According to harmonic transition-state theory on rev-vdW-DF2, the reaction MoH2(EtCp)2* → MoH(EtCp)2* + H* on Mo(110) precovered with 9.1 CO per nm² (in-plane cell area 1.75 nm²) (remark: this method missed its lab check on clean surfaces' barriers; an adsorbate's ring lies on the surface, and has nearly left its metal; an adsorbed state may be short-lived; may be too fast, as any rise to the separated fragments isn't counted) has a log₁₀ of the forward rate constant k$_f$ (s⁻¹) at 200 °C of 9.9, a log₁₀ of the forward rate constant k$_f$ (s⁻¹) at 300 °C of 10.5 and a log₁₀ of the forward rate constant k$_f$ (s⁻¹) at 400 °C of 11.0.

According to r²SCAN-D4//ωB97X-D3(BJ), the encounter complex for gas-phase conversion of Ru(CH$_3$)$_2$Cl$_2$ and Al(CH$_3$)$_3$ into Ru(CH$_3$)$_3$Cl and Al(CH$_3$)$_2$Cl by ligand exchange (S = 1) (remark: not checked against measurements) has an enthalpy at 298 K with respect to the infinitely separated reactants of -78.5 kJ/mol.

According to binary-encounter-Bethe (BEB) theory on G0W0 levels//ωB97X-D3(BJ), gaseous TiBr (name: titanium monobromide) (remark: not checked against measurements) has a total electron impact ionisation cross-section at 8 eV of 0.160 Å², a total electron impact ionisation cross-section at 10 eV of 0.707 Å², a total electron impact ionisation cross-section at 12 eV of 1.95 Å², a total electron impact ionisation cross-section at 15 eV of 3.81 Å², a total electron impact ionisation cross-section at 20 eV of 6.01 Å² and a total electron impact ionisation cross-section at 30 eV of 8.35 Å².

According to RPBE//rev-vdW-DF2, the HfSi(210) surface reaction SiFI3* → SiFI2* + I* (Si-terminated slab, cell edges b < c < a) (remark: it probably has a faster way to split; no saddle, as the path falls straight to the products) has a highest energy on the proposed pathway, relative to the vapor-phase reactant of -1.10 eV.

According to transition-state theory on RPBE with r²SCAN+rVV10's prefactor, a single Ta adatom at a close-packed step of Ir(100) (remark: the same calculation in r2SCAN+rVV10 missed its lab check on barriers; the prefactor is assumed, and may be tenfold off) has a single-path rate of adatom descent at the step via atomic exchange at 25 °C of 3.1e-08 s⁻¹, a single-path rate of adatom descent at the step via atomic exchange at 100 °C of 0.00031 s⁻¹, a single-path rate of adatom descent at the step via atomic exchange at 250 °C of 11 s⁻¹ and a single-path rate of adatom descent at the step via atomic exchange at 400 °C of 3700 s⁻¹.

At the DFT-HSE06 level, an N vacancy with added O near the SiO$_2$–Si$_3$N$_4$ interface (distance from interface 1 into the amorphous Si$_3$N$_4$: 0.7 Å) (remark: one site in one model; this method missed its lab check) shows a (+1/-1) charge transition level above the VBM of amorphous Si$_3$N$_4$ of 3.28 eV.

According to optB88-vdW//rev-vdW-DF2, SiCl$_3$I adsorbed on the (010) surface of NiSi with mixed Ni/Si termination (lattice parameters b < a < c) (remark: the same calculation in rev-vdW-DF2 missed its lab check) has a ΔE$_{ads}$ (negative for stable adsorption) of -0.70 eV and an energy of formation from HCl(g), SiH$_4$(g), HI(g) and H$_2$(g) of -3.80 eV.

According to r²SCAN on HSE06 geometries, the La$_\text{Hf}$-In$_\text{Hf}$ associate in monoclinic HfO$_2$ (space group No. 14) (charge -1, spin 1/2, about C1 symmetry, nucleus: Hf with 7 O at 2.05 to 2.21 Å, 2.18 Å from the atom with the most spin) (remark: this charge is never the stable one) has a Voronoi spin population of the atom of -0.006 electrons.

According to r²SCAN+rVV10, a bilayer of H-WSeTe (Se-W-Te from the bottom) in AbA BaB stacking (stacking listed bottom to top, anions in uppercase) (remark: not checked against measurements) has an absolute K-point VBM position (referenced to the vacuum above) of -4.135 eV, a layer-projected weight of the valence band maximum (VBM) on layer 1 from the bottom of 99 %, a layer-projected weight of the valence band maximum (VBM) on layer 2 from the bottom of 1 %, a CBM energy at the K point referenced to the top-surface vacuum level of -3.300 eV, a contribution of layer 1 from the bottom to the conduction band minimum of 0.00 % and a contribution of layer 2 from the bottom to the conduction band minimum of 100 %.

At the RPBE ΔSCF on r²SCAN+rVV10 geometries level, a Cl atom (bonded to W, and to Rh of the surface) of intact adsorbed WOCl4 on adsorbate-free Rh(111) (areal coverage of 1.01 per square nanometer) (remark: its lab check passed, but had no case like this; partly dissociated, with a bond stretched by over 18%; at best metastable, as a reacted form is lower) shows a Cl 2p3/2 binding energy (referenced to the Fermi level, calibrated to one measured line) of 198.95 eV.

According to DFT-r2SCAN, an O atom (bonded to 2 In and 1 Ga; to 3 In and 1 Ga without the defect; 2.51 Å from the defect) at an O vacancy holding one H (charge -1; as H on metal; the missing O was bonded to 1 In, 1 Ga and 1 Zn; nearest metals In at 1.9 Å, Ga at 2.0 Å, Zn at 2.4 Å, In at 2.5 Å and Ga at 3.0 Å) in a-InGaZnO (In:Ga:Zn = 3:2:1) (remark: such values missed their lab check; a learned potential made the glass; it may ionize in a larger cell; metals trap two of the electrons, and in HSE06 such forms are almost never as stable as charge +1; includes a lasting rearrangement of the glass) has a C_Q (e²qQ/h) of ¹⁷O of 2.73 MHz and an EFG asymmetry parameter η of 0.32.

According to ωB97M-V/SMD//B3LYP-D4 with no outer waters, aqueous [Mo(C4H3O6)(OH)(H2O)2] (octahedral, triplet, ligand bound by 1 alcohol O and 2 carboxyl O, protonated at alcohol O; ligand, in any protonation state: L-tartrate) has a bond order (Wiberg) of Mo with the ligand's alcohol O of 0.89, a smallest Mo–O_carboxyl WBI of 0.39, a largest Wiberg index of the Mo–O bonds to carboxyl donor atoms of 0.50, a Mo-OH bond order (Wiberg) of 0.90, a lowest Mo–OH2 Wiberg bond index of 0.31 and a largest Wiberg index between molybdenum and any aqua ligand of 0.32.

At the DD-PBE0 on HSE06 geometries level, the P$_\text{Si}$-Mg$_\text{Si}$ associate in β-Si$_3$N$_4$ (charge 0, spin 1/2, about C1 symmetry, nucleus: Mg with 4 N at 1.92 to 2.00 Å, part of the defect, 2.0 Å from the atom with the most spin) shows a Voronoi spin population of the atom of -0.001 electrons.

At the r²SCAN+rVV10 level, polar Pca2₁ ZrO$_2$ containing Lu on 6.25% of cation sites together with compensating O-site vacancies on 1.56% of O sites (uniform switching through the tetragonal structure, (111) film, ε$_{biax}$ = 0%, one quasirandom Zr$_{30}$Lu$_2$O$_{63}$ cell) shows a mean displacement of the anion sublattice relative to the cation sublattice of 0.536 Å and a path-averaged Z* per anion of -1.97 e.

According to harmonic transition-state theory on rev-vdW-DF2, SiH$_4$(ads) → SiH$_3$(ads) + H(ads) on Me-amd-precovered (3.1 nm⁻²) Ru(0001) (1.59 nm² cell, Me-amd: N,N'-dimethylacetamidinate) (remark: this method missed its lab check on clean surfaces' barriers; an adsorbed state may be short-lived; it may split as it lands) has a log₁₀ of the forward rate constant k$_f$ (s⁻¹) at 200 °C of 13.0, a log₁₀ of the forward rate constant k$_f$ (s⁻¹) at 300 °C of 13.0 and a log₁₀ of the forward rate constant k$_f$ (s⁻¹) at 400 °C of 13.0.

According to DLPNO-CCSD(T)/CBS//B3LYP-D4 plus ωB97M-V/SMD solvation with no outer waters, the aqueous half-reaction [GeCl(OH)3] + 2 H⁺ + 2 e⁻ ⇌ [GeCl(OH)(H2O)2] (remark: the same calculation in ωB97M-V/SMD missed its lab check; the method's mean absolute error on like measurements is 0.29 V) has a standard redox potential (vs. SHE) of -0.23 V.

At the r²SCAN on r²SCAN+rVV10 geometries level, a surface O atom (bonded to 2 Cu, and to C of the adsorbate; 0.1 Å above the adsorbate-free surface's top heavy atom) beside intact adsorbed Mo(CO)6 on bare Cu2O(111) (coverage 0.81 per nm²) (remark: another termination may be more stable; the surface is metastable, as it has a lower form; partly dissociated, with a bond stretched by over 18%; includes a rearrangement of the slab; a bond of the surface opens; less sure, as electrons probably drifted into a level that the hole pulls down) shows a Bader charge on core-ionised O, counting the hole's positive charge of -0.75 e.

According to r²SCAN+rVV10, the etch step (*O)3SiF + H2O(g) → (*O)2SiF(OH) + *OH (H2O breaking the Si-O back bond; biaxially strained by -2%) on α-cristobalite SiO2(101) with 4.9 single silanols per nm² (1.57 nm² cell) has a ΔZPE‡ (relative to the adsorbed state) of -0.08 eV, a zero-point vibrational energy (ZPVE) contribution to the transition state energy relative to isolated reactants of 0.02 eV, a ΔZPE_ads (before reaction) of 0.09 eV and a ZPE correction to the reaction energy (separated reactants → product) of 0.10 eV.

At the HISS + one-dimensional multiphonon theory with HSE06 coupling level, N$_\text{B}$ in h-BN (M$_{tot}$ = 0 μ_B at q = 0, M$_{tot}$ = 1 μ_B at q = -1) (remark: a lower electronic state was found; the same atoms are lower as another defect; one vibration describes it poorly; such values missed their lab check badly, and real capture can be far faster) shows a direct multiphonon-emission cross section for conduction-band electron capture at 300 K, q = 0 of 1.6e-24 cm².

According to ωB97M-V/SMD//B3LYP-D4, the third transition state in the aqueous oxidation of the Ge-Si bond of Ge(OH)-Si at a corner of a ten-atom cage cut from silicon and capped with H, as on a (111) face, with Si elsewhere (a cluster model of SiGe) by H2O2 (3 further explicit waters, etchant at 1 mol/L, multistep oxidation; at this point: Ge-O forms, O-O breaks and 2 H transfers) has a Wiberg bond order between the central Ge and the leaving Si of 0.25, a partial charge on the central Ge from IAO population analysis of 0.10 e, an IAO charge q(Si) of the leaving atom of 0.76 e and a Ge-O Wiberg bond order (forming bond) of 0.17.

At the B3LYP-D4/C-PCM level, the Si-N hydrolysis step in acidic wet etching of SiCN (modeled by the SiF$_3$-N(CH$_3$)$_2$ cluster) with aqueous H$_3$O⁺ (3 additional explicit water molecules, 1 M etchant, associative mechanism) (remark: this method missed its lab check; ωB97M-V's Si-N barriers are far below those from measured etch rates) shows a free-energy increase ΔG at 25 °C between the two states identified by ωB97M-V as setting the barrier of 50.9 kJ/mol.

According to LAK on r²SCAN geometries, a Zn atom (bonded to 3 O; to 4 O without the defect; 2.70 Å from the defect) at an O vacancy with one H 2.0 Å away (charge -1; as H on metal; the missing O was bonded to 2 Ga and 2 Zn; the metals nearest to the vacant site are Ga at 1.5 Å, Zn at 1.6 Å, Ga at 2.0 Å, Zn at 2.7 Å and Zn at 2.8 Å) in amorphous gallium zinc oxide with an atomic Ga:Zn ratio of 2:1 (remark: such values missed their lab check; a learned potential made the glass; metals trap two of the electrons) has a ⁶⁷Zn quadrupolar coupling constant C_Q of 56.2 MHz.

According to DFT-r2SCAN, Au$_\text{Al}$ in AlGa$_3$P$_4$ (space group No. 215) (chemically ordered alloy) (remark: the spin is unsure) has an unpaired-electron count n$_{unp}$ at a net charge of -1 of 1, an unpaired-electron count n$_{unp}$ at a net charge of -2 of 0.0 and a local magnetic moment on the Au atom in charge state -1, within its PAW sphere of 0.19 Bohr magnetons.

At the PBEsol (partly with r²SCAN force constants) + T-matrix and Boltzmann transport level, Er$_\text{Zn}$ in GaInZnO$_4$ (space group No. 160) (ordered host, 1×10²⁰ defects per cm³ in charge state +1, at 300 K, within the RTA, excluding free-carrier scattering) (remark: the same calculation in r2SCAN missed its lab check on dopants that give free carriers; the defect's scattering is probably a little low; the real, disordered material conducts heat much less well) shows a phonon mean free path Λ corresponding to a normalized cumulative thermal conductivity of 50% of 170 nm.

At the DD-r²SCAN level, the V$_\text{Ge}$-As$_\text{Ge}$ associate in diamond-cubic Ge (space group No. 227) (M$_{tot}$ = 1 μ_B at q = -2, M$_{tot}$ = 0 μ_B at q = -3) (remark: less sure for a partly filled level; depends on the cell's size; from an extrapolated curve; such barriers missed their lab check, and real ones can be far lower) shows a classical barrier to hole trapping by the defect in charge state -3, from configuration-coordinate curves of 1.99 eV.

According to RPBE//rev-vdW-DF2, atomic I on Al–Ir-terminated IrAl(110) in the presence of 4.9 preadsorbed I per nm² (in-plane cell area 1.02 nm²) (remark: the same calculation in rev-vdW-DF2 missed its lab check on clean surfaces) has a ΔE$_{ads}$ (negative for stable adsorption) of -1.54 eV and an adsorption energy difference from the bare surface (positive if weaker) of 0.79 eV.

At the G0W0@ωB97X-D3(BJ)//ωB97X-D3(BJ) level, gaseous Re(OH) (name: hydroxorhenium) (remark: not checked against measurements) shows an ionisation energy of occupied level 1, counted from the highest, degenerate levels grouped of 7.1 eV, an ionisation energy of occupied level 2, counted from the highest, degenerate levels grouped of 8.9 eV, an ionisation energy of occupied level 3, counted from the highest, degenerate levels grouped of 9.1 eV, an ionisation energy of occupied level 4, counted from the highest, degenerate levels grouped of 9.6 eV, an ionisation energy of occupied level 5, counted from the highest, degenerate levels grouped of 9.9 eV and an ionisation energy of occupied level 6, counted from the highest, degenerate levels grouped of 12.2 eV.

According to DFT (LDA), polar Pca2₁ orthorhombic Hf$_{0.5}$Zr$_{0.5}$O$_2$ (film orientation (011), biaxial strain -3%, one Hf$_{16}$Zr$_{16}$O$_{64}$ SQS, switching path: uniform, via Pbcm, oxygen through the cation planes) (remark: not checked against measurements) has an activation barrier for ferroelectric switching of 125.7 meV per formula unit and a half the switched polarization along c of 65.6 μC cm⁻².

According to PBEsol ΔSCF on r²SCAN geometries, a Si atom (bonded to 3 O at 1.65 to 1.67 Å and 1 N at 1.65 Å; bonded to the added N; 5.4 Å into the amorphous SiO2 from the electrode's outer plane) at N on O's site (4.4 Å into the amorphous SiO2 from the electrode's outer plane) in a stack of amorphous SiO$_2$ sandwiched between Ru(0001) electrodes with 1.1 additional O atoms/nm² (remark: atoms' shifts narrowly missed their lab check; one small model of the interface; the oxide's binding energies are probably too high) has a Si 2p BE (vs. E$_F$, calibrated to one measured line) of 101.01 eV.

At the LDA on r²SCAN+rVV10 geometries level, a shorted capacitor of polar (Pca21) Hf0.5Zr0.5O2 (001) on Ti-ended TiN(111) and under Nb-ended NbN(111) (8 cation planes thick, ordered alloy, rock-salt TiN and rock-salt NbN strained to fit the film, abrupt single-domain model, polarization counted from cubic fluorite, at the bottom electrode) (remark: the same calculation in r2SCAN+rVV10 missed its lab check; an electrode reconstructed; a band edge may be pinned at the Fermi level; electrons in the film probably pin an interface's barrier; includes any change in the interface's bonding) shows a Δφ$_{Bn}$ on switching P from pointing toward the electrode to pointing away from it of 0.38 eV.

According to LAK on r²SCAN geometries, an O atom (bonded to 1 In and 2 Ga; to 2 In and 2 Ga without the defect; 2.60 Å from the defect) at an O vacancy (charge +2; the missing O was bonded to 3 In and 1 Ga; nearest metals In at 2.1 Å, Ga at 2.2 Å, In at 2.3 Å, In at 2.6 Å and Ga at 3.4 Å) in amorphous indium gallium oxide with an atomic In:Ga ratio of 1:1 (remark: such values missed their lab check; a learned potential made the glass) has a C_Q (e²qQ/h) of ¹⁷O of 4.57 MHz.

According to RPBE on r²SCAN geometries, vacancy-assisted chromium migration in AlV$_2$C (space group No. 194) (substitutional on the Al site, paired with V_Al) (remark: not checked against measurements; activation energies built on it missed their lab check) has a migration energy in the (001) plane of 0.95 eV and a highest saddle-point energy for solute jumps, relative to the most stable solute–vacancy pair of 0.95 eV.